First-principles data

Crystal & Space group & System & Functional & Remark & Axial component of the ⁴⁷Ti hyperfine tensor, (A∥ − a_iso)/2 [MHz] \\
\hline
rutile TiO2 & P42/mnm & Pt on Ti's site, charge -1, spin 1/2, about D2h symmetry, nucleus: Ti with 6 O at 1.88 to 1.99 Å, 3.58 Å from the atom with the most spin, mean of 4 alike & HSE06 & hardly checked against measurements for such a metal; the orbital term is left out, and may be large & 1.45 \\
3C-GaP & - & substitutional Ti on the Ga site (Ti_{Ga}), charge 0, spin 1/2, about D2 symmetry, nucleus: Ti with 4 P at 2.42 to 2.43 Å, part of the defect and with the most spin & DD-PBE0 on HSE06 geometries & transition-metal guests' couplings missed their lab check; the orbital term is left out, and may be large & 12.2 \\
β-Si3N4 & P63/m & C on Si's site next to Ti on Si's site, charge -1, spin 1/2, about Cs symmetry, nucleus: Ti with 5 N at 1.93 to 2.42 Å, part of the defect and with the most spin & HSE06 & transition-metal guests' couplings missed their lab check; the orbital term is left out, and may be large & -14.4 \\
monoclinic HfO2 & P2_1/c, No. 14 & complex formed by substitutional Lu on the Hf site and substitutional Ti on the Hf site (Lu_{Hf}–Ti_{Hf}), charge +2, spin 3/2, about C1 symmetry, nucleus: Ti with 7 O at 1.83 to 2.21 Å, part of the defect, 2.12 Å from the atom with the most spin & HSE06 & transition-metal guests' couplings missed their lab check; the orbital term is left out, and may be large & -0.06 \\
periclase (MgO) & - & complex formed by substitutional Na on the Mg site and substitutional Ti on the Mg site (Na_{Mg}–Ti_{Mg}), charge -1, spin 1, about C2v symmetry, nucleus: Ti with 6 O at 2.13 to 2.20 Å, part of the defect and with the most spin & HSE06 & transition-metal guests' couplings missed their lab check; the orbital term is left out, and may be large & -7.54 \\
HfZrO4 & Pc, No. 7 & complex formed by substitutional Ga on the Hf site and substitutional Ti on the Hf site (Ga_{Hf}–Ti_{Hf}), polar orthorhombic phase, Hf and Zr in alternate (001) planes, charge 0, spin 1/2, about C1 symmetry, nucleus: Ti with 7 O at 1.85 to 2.38 Å, part of the defect, 1.85 Å from the atom with the most spin & PBEsol on HSE06 geometries & transition-metal guests' couplings missed their lab check; a lower, rearranged state exists; the orbital term is left out, and may be large & 0.01 \\
4H-SiC & P6_3mc, No. 186 & complex formed by substitutional F on the C site and substitutional Ti on the Si site (F_{C}–Ti_{Si}), 4H polytype, charge 0, spin 1/2, on the hexagonal site of Si and the quasi-cubic site of C, about Cs symmetry, nucleus: Ti with 3 C at 1.99 to 2.08 Å and 1 F at 2.02 Å, part of the defect and with the most spin & DD-PBE0 on HSE06 geometries & transition-metal guests' couplings missed their lab check; the orbital term is left out, and may be large & 9.57 \\
wurtzite AlN & - & complex formed by substitutional C on the N site and substitutional Ti on the Al site (C_{N}–Ti_{Al}), charge +1, spin 1/2, about C3v symmetry, nucleus: Ti with 3 N at 1.92 Å and 1 C at 1.97 Å, part of the defect, 1.97 Å from the atom with the most spin & PBEsol on HSE06 geometries & transition-metal guests' couplings missed their lab check; the orbital term is left out, and may be large & -7.25 \\